Calculated properties

We ran HSE12 on the (001) LuSn2 surface [Cmcm] (4.3-Å-thick slab) (remark: doubtful: it includes the strain energy of another functional's geometry) and found that its surface energy per unit area is 0.80 J/m^2.